Calculated properties

NbIrPd (Cmcm), 193Ir Mössbauer spectrum by DFT-r2SCAN -> Ir quadrupole splitting 3.58 mm/s, EFG V_zz (Ir) 23.2 ×10²¹ V/m², EFG asymmetry parameter η at the Ir site 0.07
AuInPd2 (No. 51), 197Au Mössbauer effect by DFT-r2SCAN -> Au quadrupole splitting -0.57 mm/s, EFG V_zz (Au) -4.72 ×10²¹ V/m², EFG asymmetry parameter η at the Au site 0.94
Rb2CoAuO4 (Amm2), 197Au Mössbauer spectrum by DFT-r2SCAN -> Au quadrupole splitting -2.55 mm/s, EFG V_zz (Au) -21.6 ×10²¹ V/m², EFG asymmetry parameter η at the Au site 0.86
B10IrY2 (No. 55), 193Ir Mössbauer effect by DFT-r2SCAN -> Ir quadrupole splitting -1.03 mm/s, EFG V_zz (Ir) -6.66 ×10²¹ V/m², EFG asymmetry parameter η at the Ir site 0.17
Cl4IrSc4 (No. 15), 193Ir Mössbauer effect by DFT-r2SCAN -> Ir quadrupole splitting 3.58 mm/s, EFG V_zz (Ir) 23.2 ×10²¹ V/m², EFG asymmetry parameter η at the Ir site 0.03
LaAg3Au (I4mm), 197Au Mössbauer spectrum by DFT-r2SCAN -> Au quadrupole splitting -2.91 mm/s, EFG V_zz (Au) -27.4 ×10²¹ V/m², EFG asymmetry parameter η at the Au site 0.00
AuTaZr (No. 129), 197Au Mössbauer effect by DFT-r2SCAN -> Au quadrupole splitting -1.65 mm/s, EFG V_zz (Au) -15.6 ×10²¹ V/m², EFG asymmetry parameter η at the Au site 0.00
AuSr2 (No. 62), 197Au Mössbauer effect by DFT-r2SCAN -> Au quadrupole splitting -0.77 mm/s, EFG V_zz (Au) -6.34 ×10²¹ V/m², EFG asymmetry parameter η at the Au site 0.95